* Y2AgSn [No. 38]: r2SCAN plasma frequency 2.59 eV, r.m.s. Fermi speed 3.83 ×10⁵ m/s, figure of merit ρ_0λ 29.4 ×10⁻¹⁶ Ω m², minimum plasma frequency 1.95 eV, ω_p,max 3.52 eV, electrical resistivity times electron mean free path (ρ·λ) for transport along the best axis 17.3 ×10⁻¹⁶ Ω m²
* SrNi3Pd4O12 [No. 204]: HSE06 largest sphere-integrated Ni moment magnitude 1.64 Bohr magnetons